DFT results

[PET-OMAD-S (machine-learned potential)] 3C-SiC (F-43m): enthalpy of mixing ΔH_mix with respect to pure Fd-3m carbon and Fd-3m silicon = -273.6 meV/atom